{"formula": "Heusler LiAg₂Sn", "sg": "#225", "case": "Cd substituting for Ag, 6.25% Cd", "xc": "DFT-PBE", "remark": "doubtful: the k-mesh, or the interpolation on it, may be too coarse", "density of states within about 0.4 eV of the Fermi level [states/eV per atom]": 0.251}
{"formula": "In3AlGa2N6", "sg": "P31m", "xc": "AM05", "remark": "doubtful: it includes the strain energy of another functional's geometry", "energy of mixing from InGaN2 and InAlN2 in the P3m1 structure [meV/atom]": -1.237}
{"formula": "CdHgS2", "sg": "R3m", "case": "neutral Cd vacancy, 28-atom cell", "xc": "DFT (LDA)", "remark": "doubtful", "net spin moment of the cell [μB]": 0.222, "largest spin moment on one atom [μB]": 0.035}
{"formula": "In₅GaN₆", "sg": "#157", "case": "Hg substituting for In (site 2 of 2), 1 in 15", "xc": "BLYP", "remark": "doubtful", "net spin moment of the cell [μB]": 0.000, "largest spin moment on one atom [μB]": 0.000}
{"formula": "Ge₇C", "sg": "#215", "xc": "MS2", "density of states within about 0.4 eV of the Fermi level [states/eV per atom]": 0.101}
{"formula": "NbSi₂", "sg": "#153", "case": "neutral missing Si atom, 27-atom cell, Nb-rich", "xc": "DFT-PBE", "remark": "doubtful: it includes the strain energy of another functional's geometry", "defect formation energy [eV]": 1.75}
{"formula": "Na₂Au (101)", "sg": "#140", "case": "11.0 Å film", "xc": "DFT-PBEsol", "surface energy [J/m²]": 0.41}
{"formula": "tetragonal WSi₂ (001)", "case": "11.7 Å film", "xc": "SevenNet-0 (machine-learned potential)", "surface energy [J/m²]": 1.14}
{"formula": "Ti₂VCN₂", "sg": "#164", "xc": "DFT-PBE", "remark": "doubtful", "lattice constant a [Å]": 2.992, "lattice constant c [Å]": 7.319, "density [g/cm³]": 5.463, "mean distance to the nearest neighbour [Å]": 2.107, "shortest distance between two atoms [Å]": 2.084}
{"formula": "GaSe", "sg": "#187", "case": "isolated sheet, 1 layer", "xc": "PBE+D3(BJ)", "mean distance to the nearest neighbour [Å]": 2.469, "height between the outermost atoms [Å]": 4.834, "lattice constant a [Å]": 3.777}
{"formula": "In2Al2Se3Te3", "case": "neutral Te-on-Se antisite (next to 1 Al and 2 In) in a sheet, 20-atom cell", "xc": "AM05", "remark": "doubtful", "ionization potential [eV]": 5.15}
{"formula": "L10 CoNi (110)", "sg": "#123", "case": "6.9 Å film", "xc": "DFT-PBEsol", "work function [eV]": 4.86}